According to r2SCAN+D3(BJ), neutral B on the Al site (BAl) in Al2Ga3B3P8 (space group P222, orthorhombic) (32-atom supercell) has a theoretical max. energy gap near EF of 1.093 eV and a theoretical HOMO-LUMO energy gap ΔEHL of 1.093 eV.

According to r2SCAN+D3(BJ), PtS2O8 (space group C2/m, monoclinic) has a lattice parameter a of 9.697 angstrom, a unit-cell edge length b of 6.638 angstrom and a unit cell dimension c of 4.549 angstrom.

According to PBEsol, a neutral In vacancy (VIn) (site 2 of 2) in GaInBAs3 (space group P1, triclinic) (24-atom simulation cell, with respect to the elemental phases) (remark: doubtful) has a ΔEf of 1.46 eV.

At the PBEsol level, Cu2YAs2 (space group P-3m1, trigonal) (remark: without LO-TO splitting) shows a highest-frequency Γ mode without LO–TO splitting of 229 cm^-1.

At the PBEsol level, N substituting for O in Sr2Ti2AsSbOF2 (space group I4mm) (1 in 4) shows an electronic density of states near the Fermi level (within about 0.4 eV) of 0.375 states/eV per atom.

According to PET-OMAD-S (machine-learned potential), a neutral Hf interstitial (Hf_{i}) in ZrHf3Se3Te5 (space group P3m1, trigonal) (48-atom simulation cell, with respect to the elemental phases) (remark: doubtful: it includes the strain energy of another functional's geometry) has a ΔEf of -0.49 eV.

At the PBEsol level, a neutral O vacancy (VO) (site 2 of 5) in NbTaY6O14 (space group C2/m, monoclinic) (44-atom simulation cell, with respect to the elemental phases) shows a ΔEf of 5.33 eV.

According to PBEsol, Cu10NiCo5 (space group Amm2, orthorhombic) has an electronic density of states near the Fermi level (within about 0.4 eV) of 0.984 states/eV per atom, a spin polarization ratio near the Fermi energy of -63.75 %, a maximum local spin moment of 1.601 μB and a ΔH_mix relative to Ni3Cu5 (Fmmm) and Co3Cu5 (Fmmm) of 9.767 meV/atom.

At the PBEsol level, a neutral Sb vacancy (VSb) (site 1 of 3) in AgPd3Ba2Sb4 (space group P-4m2, tetragonal) (30-atom simulation cell, with respect to the elemental phases) shows a ΔEf of 1.63 eV.

According to PBEsol, Ga2SiTe (space group I-42d, tetragonal) has a compression modulus of 57 GPa.

At the optB88-vdW level, the (110) surface of Bi2MgSr2 (space group Cmc2_1, orthorhombic) (9.4-Å-thick slab) (remark: doubtful: it includes the strain energy of another functional's geometry) shows a γ_surf of 0.88 J/m².

At the PBEsol level, the (100) surface of HfGeS (space group P4/nmm, tetragonal) (7.2-Å-thick slab) shows an average nearest-neighbour interatomic distance of 2.543 angstrom, a distance between the top and bottom atomic planes of the slab of 5.747 angstrom and a minimum interatomic distance of 2.494 angstrom.

According to r2SCAN, a H-for-O substitution (HO) (site 1 of 3) in Ruddlesden-Popper Fe2Sr3O7 (substituted fraction x = 1/28) has an electronic density of states near the Fermi level (within about 0.4 eV) of 0.110 states/eV per atom, a net spin magnetisation per cell of 32.56 μB and a maximum local spin moment of 3.494 μB.

According to rev-vdW-DF2, a Nb-for-Mo substitution (NbMo) (site 2 of 4) in Mo4SSeTe6 (space group P1, triclinic) (substituted fraction x = 1/16) (remark: doubtful: it includes the strain energy of another functional's geometry) has a substitution energy of -1.41 eV.

At the PBEsol level, Sc4VRu5 (space group P4/mmm) shows an electronic density of states near the Fermi level (within about 0.4 eV) of 0.704 states/eV per atom.

According to BEEF-vdW, ordered ReSe0.5Te1.5 (space group P-1, triclinic) has a theoretical Eg^dir of 0.842 eV.